[DFT-PBE] Fe, thin film exposing the (110) face, about 8 Å thick, with nickel in place of the outermost iron: E_vac − EF = 4.71 eV
[rev-vdW-DF2] Bi3TeSe2 (#156), neutral Se vacancy (VSe) (site 3 of 4), calculated in a cell of 36 atoms: mean outward NN displacement Δr around the defect = -0.118 Å, maximum change in position of a host atom = 0.215 Å
[MACE-MPA-0 (machine-learned potential)] TiNbSiGe (Cm), Ta substituting for Ti, 1 in 8: energy of substitution = 0.62 eV
[DFT-HSE06] TiO2 (Pnma), (010) surface, 5.6 Å film: theoretical electronic band gap = 5.09 eV [measured: bulk TiO2 (phase not stated): band gap 3.2 eV]
[DFT-r2SCAN] Ta2W2TiC5 (#139), (110) surface, film 4.4 angstroms in thickness (remark: doubtful: it includes the strain energy of another functional's geometry): specific surface energy = 1.49 J m-2
[DFT-PBE] AuCdSb (#216), (110) surface, film 4.7 angstroms in thickness: ⟨dNN⟩ = 2.771 Å, extent of the slab's atomic coordinates along the surface normal = 2.587 Å, minimum distance between any two atoms = 2.748 Å
[DFT (LDA)] Re3MoO12 (Im-3m), neutral Re vacancy, 32-atom cell, from the pure elements (remark: doubtful): E_form = 15.01 eV
[HSE06@PBE] wolframite InTaO4, (001) surface, film 5.2 angstroms in thickness: electron affinity (EA) = 3.63 eV